Crystal & Space group & System & Method & Remark & Volume per atom [Å³ per atom] \\
\hline
LiAlI4 & I-4 & - & SG4 & doubtful: it relaxed to a cell whose proportions differ from the given one's by over 8% & 41.9 \\
Lu4SnC2P & P-6m2 & - & BEEF-vdW & - & 19.7 \\
ordered La₂Se₁.₅S₁.₅ & Pmc2₁ & - & GGA-PBEsol & - & 25.6 \\
Fe1 Ga5 Hf1 & P4/mmm & -1.2% uniaxial strain along [100] & r²SCAN & - & 15.6 \\
Mg2Zn3Se5 & I4/mmm & - & GGA-PBEsol & - & 19.1 \\
Mo2 Ni1 Rh1 & Cmmm & - & PET-OMat-S (machine-learned potential) & - & 14.0 \\
Ag8 Ba1 La2 Sr1 & Immm & - & r²SCAN & - & 26.7 \\
H1 I2 Rb1 & I4/mcm & - & GGA-PBEsol & - & 36.6 \\
Rb2KTlI4 & P2/m & +2.4% uniaxial strain along [100] & r²SCAN & - & 47.7 \\
Bi2 Cl2 S1 Te1 & P3m1 & +2% uniaxial strain along [0001] & r²SCAN+D3(BJ) & - & 31.0 \\
Ni2Co3Pd & P-6m2 & -1% biaxial strain in the (11-20) plane & GGA-PBEsol & - & 11.1 \\
Ir1 Pt3 Rh4 & R3̄m & - & PET-OMat-S (machine-learned potential) & - & 14.7 \\
Al1 Cl6 Cs2 Li1 & Fm3̄m & at 1 GPa & SevenNet-l3i5+D3(BJ) (machine-learned potential) & - & 24.4 \\
Ca2 Hg1 Si1 & Fm3̄m & - & r²SCAN-L & - & 24.9 \\
Ag1 In1 Mg1 Si1 & Cm & - & GGA-PBEsol & - & 20.3 \\
ordered Mg₀.₇₅Zn₀.₂₅O & Pm3̄m & - & LDA & - & 9.2 \\
Cd2 Cs2 Na2 Se1 Te3 & C2 & - & r²SCAN & - & 35.5 \\
Ca6 S5 & C2/m & - & PET-MAD-S 1.6+D3(BJ) (machine-learned potential) & - & 24.5 \\
Co2 F2 O1 Se2 Sr2 & I4/mmm & at 12 GPa & PET-OMat-S (machine-learned potential) & - & 15.0 \\
MoRu & Pm-3m & - & MACE-MPA-0 (machine-learned potential) & - & 15.0 \\
W3MoS4Te4 & P3m1 & - & LDA & - & 20.2 \\
Au4Al3 & I4/mmm & - & SevenNet-0 (machine-learned potential) & - & 17.1 \\
Pb1 Ra1 Se2 & R3̄m & - & r²SCAN+SOC & - & 34.5 \\
Ba1 Sn1 Sr1 & F4̄3m & - & HSE06 & - & 46.6 \\
SrPt3Cu2 & P6/mmm & - & AM05 & - & 17.1 \\
Ge1 La1 Pd2 Si1 & I4mm & - & SevenNet-l3i5 (machine-learned potential) & - & 19.2 \\
BaSrAu4Ag2Zn4 & C2/m & at 1.5 GPa & GGA-PBEsol & - & 20.3 \\
B20 CoSi & - & - & GFN1-xTB (tight binding) & - & 11.5 \\
Br5 Cl1 Pb2 Sr1 & Cm & - & GGA-PBEsol & - & 33.5 \\
CsBeAs & C2/m & - & GGA-PBEsol & - & 27.9 \\
Bi2 In2 S5 & P3̄m1 & - & r²SCAN+D3(BJ) & - & 24.3 \\
LuCoIrGe2 & I-4m2 & +1.5% biaxial strain in the (001) plane & HSE06 & - & 16.5 \\